First-principles data

According to r2SCAN, Cu5Ge (C2/m) has a volume-normalized absorption cross section of a small nanosphere in water (400–700 nm) of 21 μm²/μm³ and a volume-normalized absorption cross section of a small nanosphere in water (700–1350 nm) of 2.7 μm²/μm³.
According to r2SCAN, Ca₄Y₃S₈ (C2/m) has a volume-normalized absorption cross section of a small nanosphere in water (400–700 nm) of 1.1 μm²/μm³ and a volume-normalized absorption cross section of a small nanosphere in water (700–1350 nm) of 9.8 μm²/μm³.
At the r2SCAN level, Y2Rh4Sn3 (Cmce) shows a volume-normalized absorption cross section of a small nanosphere in water (400–700 nm) of 18 μm²/μm³ and a volume-normalized absorption cross section of a small nanosphere in water (700–1350 nm) of 5.8 μm²/μm³.
At the r2SCAN level, ScAu₂Zn₂Ga (P-3m1) shows a volume-normalized absorption cross section of a small nanosphere in water (400–700 nm) of 17 μm²/μm³ and a volume-normalized absorption cross section of a small nanosphere in water (700–1350 nm) of 3.2 μm²/μm³.